First-principles data

DFT-PBE gives the magnesium lanthanum cobalt germanide MgLa2Co4Ge4 (Cmcm, #63) a lattice parameter along the a axis of 10.36 angstrom, a b lattice parameter of 6.852 angstrom and a c of 10.98 angstrom.